Calculated properties

(0001)-oriented α-Al2O3 with a hydroxylated surface (15.3 bridging OH sites/nm²), band of the symmetric Si-Cl stretch of Cl bonded to Si (mixed with the motion of the slab's own bonds; skeletal bend at Si bonded to three Cl and O; one mode per cell) at the reacting site after the step O-H* + SiCl4 → O-SiCl3* + HCl, in-plane cell area of 1.4 nm² by rev-vdW-DF2 (remark: the product may have lower forms) → avg. bond length (stretching bonds) 2.078 Å
amorphous SiO2 with 4.1 OH per nm², reaction O-H* + SiH3Cl → O-SiH3* + HCl, 1.45 nm² cell by optB88-vdW//r²SCAN+rVV10 (remark: not checked against measurements; one patch of a glass that a learned potential made; the reference surface relaxed to a lower form; the slab has a lower form) → ΔEr for forming the adsorbed products from the non-interacting reactants -0.56 eV, reaction energy from the separated reactants to the separated products -0.13 eV, by-product desorption energy 0.43 eV
Ru(0001) (clean surface), C atom (in CH3; bonded to 3 H, and to 3 Ru of the surface; one of 2 alike) of reacted AlMe3 (split into CH3Al (on Ru) and 2 × CH3 (on Ru)), at a coverage of 0.99/nm² by PBEsol ΔSCF on r²SCAN+rVV10 geometries (remark: not checked against measurements; other products may be lower) → C 1s core-level shift with respect to C bound to 3 H and Al in gaseous TMA, after addition of the adsorbate-free surface work function -0.07 eV
the gas-phase oxidative addition CuCl + HI → CuHClI by CCSD(T)//ωB97X-D3(BJ) (remark: the same calculation in ωB97M-V missed its lab check on transition metals' reaction enthalpies; a large T1 diagnostic; a species has a lower, rearranged form; a species is a high-lying triplet, not what would really form) → ΔHr(T = 298 K) 121.3 kJ mol⁻¹
Mo [Im-3m, cubic], randomly distributed H interstitials, defect-to-lattice-site ratio 6.0:100, frozen ions, orientationally averaged by PBEsol + Kubo-Greenwood (remark: not checked against measurements) → ρ_res 4.7 μΩ-cm, residual resistivity per unit defect concentration 0.78 μΩ cm per % of sites
the reaction Ir(CH2CHCH2)(CO)2* → Ir(CO)2* + CH2CHCH2* on Al/Ir-terminated IrAl(110) by rev-vdW-DF2 (remark: this method puts whole depositions too far uphill) → reaction energy for separately adsorbed reactants and products -0.08 eV
a-InGaO (In:Ga = 1:2), In atom (bonded to 6 O; 2.82 Å from the defect) at interstitial H (charge -1; as a hydroxyl; nearest metals In at 2.6 Å, In at 2.8 Å, Ga at 2.9 Å, Ga at 3.0 Å and Ga at 3.4 Å) by LAK on r²SCAN geometries (remark: such values missed their lab check, which had only other elements; a learned potential made the glass; metals trap two of the electrons, and in HSE06 such forms are almost never as stable as charge +1) → ¹¹⁵In NMR quadrupolar coupling parameter C_Q 165 MHz
polar orthorhombic HfO2 with Ce substituting for 12.5% of the cations, (111) film, +2% epitaxial strain, one Hf28Ce4O64 SQS supercell by HSE06 on r²SCAN+rVV10 geometries (remark: not checked against measurements) → theoretical VBM–CBM gap (counting any defect levels) 3.8 eV
Nb_Mo in free-standing monolayer 2H-MoS2 under 2% biaxial tensile strain by rev-vdW-DF2 → preferred charge state when the Fermi level lies at the middle of the band gap -1 e
amorphous InGaZnO4, Zn atom (bonded to 4 O; 3.99 Å from the defect) at interstitial H (charge -1; as a hydroxyl; nearest metals Zn at 2.4 Å, Ga at 2.4 Å, Zn at 2.5 Å, In at 2.7 Å and In at 2.8 Å) by DFT-r2SCAN (remark: not checked against measurements; a learned potential made the glass; metals trap two of the electrons, and in HSE06 such forms are almost never as stable as charge +1; without the cell's charged background, about 0.2 eV higher per unit of positive charge; with the core hole its sign may differ) → initial-state contribution to the Zn 1s binding energy shift from the average over Zn atoms in the defect-free film -0.22 eV, initial-state Zn 1s core-level binding energy shift relative to the same atom in the defect-free structure -0.12 eV
SZn [F-43m, cubic], (110) antiphase boundary, after in-plane translation away from the ideal configuration, under 2% in-plane biaxial compression by PBEsol on r²SCAN geometries (remark: not checked against measurements) → fault energy per unit area 2433 mJ/m²
Si(100)-(2×1):H (one H per dimer atom), reaction Si-H* + SiMe3(NHSiMe3) → Si-SiMe3* + SiMe3(NH2) (ligand exchange on a hydrogen-ended surface), in-plane supercell area of 1.18 nm² by r²SCAN+rVV10 → length of the new Si-Si bond in the product 2.37 Å
lone Ru atom on a substrate-free h-BN monolayer having a divacancy, where the adatom comes to rest by r²SCAN+rVV10 (remark: this method missed its lab check) → out-of-plane distance from the centre plane of the sheet 0.89 Å
H_i defect in amorphous Ga-Zn oxide, cation ratio Ga:Zn = 1:1, 162-atom supercell, sample 2 by r²SCAN + transition-state theory (remark: a learned potential made the glass; the activation energy is too high, to judge by measurements) → base-10 logarithm of the defect diffusivity in cm²/s at 100 °C in the +1 charge state -16.1, base-10 logarithm of the defect diffusivity in cm²/s at 200 °C in the +1 charge state -12.9, base-10 logarithm of the defect diffusivity in cm²/s at 300 °C in the +1 charge state -10.9, base-10 logarithm of the defect diffusivity in cm²/s at 400 °C in the +1 charge state -9.5
ZrO2 (polar orthorhombic, No. 29) doped with Y and Nb on 6.25% and 6.25% of the cation sites respectively, (001) layer strained biaxially by +2%, random alloy modelled by a single Zr28Y2Nb2O64 SQS, no domain walls, long axis as 1 and polarization direction as 3, fluorite taken as the nonpolar reference by DFT (LDA) (remark: not checked against measurements) → elastic stiffness constant C11 292 GPa, elastic stiffness constant C22 360 GPa, elastic stiffness constant C33 329 GPa, elastic stiffness constant C23 111 GPa, elastic stiffness constant C13 89 GPa, elastic stiffness constant C12 98 GPa
La-doped t-ZrO2 (P42/nmc) with 6.25% cation substitution, 1.56% charge-compensating and 3.12% uncompensated O vacancies per O site, zero external stress, random alloy modelled by one Zr30La2O61 SQS by DFT (LDA) (remark: not checked against measurements) → theoretical VBM–CBM gap (counting any defect levels) 0.8 eV